r²SCAN on HSE06 geometries predicts that C on N's site next to Li on Al's site in wurtzite AlN in P63mc (charge -2, spin 1/2, about C3v symmetry) has a combined contribution of all aluminum atoms to the net spin magnetisation of 0.06 electrons, a combined contribution of all carbon atoms to the net spin magnetisation of 0.69 electrons, a combined contribution of all lithium atoms to the net spin magnetisation of 0.07 electrons and a combined contribution of all nitrogen atoms to the net spin magnetisation of 0.17 electrons.
PBEsol on HSE06 geometries gives a Ga–N defect pair (Ga(Al)–N(O)) in θ-Al2O3 (charge 0, spin 1/2, on the Al site with 4 O at a mean 1.77 Å and the O site with 3 Al at a mean 1.79 Å, about C1 symmetry) a combined contribution of all aluminum atoms to the net spin magnetisation of 0.00 electrons, a combined contribution of all gallium atoms to the net spin magnetisation of 0.00 electrons, a combined contribution of all nitrogen atoms to the net spin magnetisation of 0.78 electrons and a combined contribution of all oxygen atoms to the net spin magnetisation of 0.21 electrons.